monoclinic Sn2Cd2AgCu3Se8 (C2) was studied in WC (remark: doubtful: it includes the strain energy of another functional's geometry), where its mixing energy relative to Cu2CdSnSe4 and Ag2CdSnSe4 in the I-42m structure equals 1.827 meV atom⁻¹.